formula & symmetry & system & theory & isotropic ¹⁷O hyperfine coupling a [MHz] & axial ¹⁷O hyperfine coupling b (A∥ = a + 2b) [MHz] & quadrupole coupling eQVzz/h of ¹⁷O [MHz] & net spin on the atom (in its Voronoi cell) [electrons] \\
\hline
monoclinic hafnium(IV) oxide & #14 & Mo incorporated on the Hf sublattice, charge 0, spin 1, about C1 symmetry, nucleus: O with 2 Hf at 2.04 to 2.11 Å and 1 Mo at 2.05 Å, 2.05 Å from the atom with the most spin & DD-PBE0 on HSE06 geometries & 1.55 & -3.31 & -2.99 & 0.077 \\